| crystal | case | functional | remark | lattice thermal conductivity κL at 200 K [W/m·K] | lattice thermal conductivity κL at 400 K [W/m·K] | lattice thermal conductivity κL at 600 K [W/m·K] |
|---|---|---|---|---|---|---|
| aluminium nitride | Al-site Ti, charge state -1, 2 unpaired electrons, free-carrier scattering neglected, defect concentration 1 × 10²⁰ cm⁻³, directionally averaged | r²SCAN + T-matrix and Boltzmann transport | this method missed its lab check on dopants that give free carriers; the defect's scattering is probably a little low; leaves out scattering by the defect's spin or reorientation | 237 | 120 | 84.3 |
| 4H-carborundum | Si-site Nb, 4H polytype, quasi-cubic Si site, q = 0, spin moment 1 μB, defect density 1e20 cm⁻³, isotropic average | HSE06 (partly with r²SCAN force constants) + T-matrix and Boltzmann transport | the same calculation in r2SCAN missed its lab check; leaves out scattering by the defect's spin or reorientation; rough, as its electronic state depends on the k-points; the force constants are rough | 175 | 106 | 79.2 |
| m-hafnium dioxide | Hf-site Cr, charge state -1, 3 unpaired electrons, free-carrier scattering neglected, defect concentration 1 × 10²⁰ cm⁻³, directionally averaged | PBEsol (partly with r²SCAN force constants) + T-matrix and Boltzmann transport | the same calculation in r2SCAN missed its lab check on dopants that give free carriers; the defect's scattering is probably a little low; leaves out scattering by the defect's spin or reorientation; the host's anharmonic force constants fit less well than usual | 18.5 | 8.85 | 6.03 |
| cubic boron monoarsenide | interstitial Si atom, charge state 0, 1×10²⁰ defects per cm³ | r²SCAN + T-matrix and Boltzmann transport | this method missed its lab check; its structure depends on the supercell's size | 106 | 78.9 | 66.8 |
| gallium(III) antimonide | interstitial Al atom, +1 charge state, 1 × 10²⁰ defects per cm³, excluding phonon scattering by free carriers | PBEsol (partly with r²SCAN force constants) + T-matrix and Boltzmann transport | the same calculation in r2SCAN missed its lab check on dopants that give free carriers; the defect's scattering is probably a little low; from a small supercell, whose images affect the defect strongly; the host's gap nearly or wholly closes in this functional | 26.2 | 14.0 | 9.26 |
| zinc-blende GeSi | Si-site Rh, ordered structure, neutral charge state with 1 unpaired electron, defect concentration 1×10²⁰ cm⁻³ | PBEsol (partly with r²SCAN force constants) + T-matrix and Boltzmann transport | the same calculation in r2SCAN missed its lab check; leaves out scattering by the defect's spin or reorientation; rough, as its electronic state depends on the k-points; the real, disordered material conducts heat much less well | 36.0 | 23.0 | 17.7 |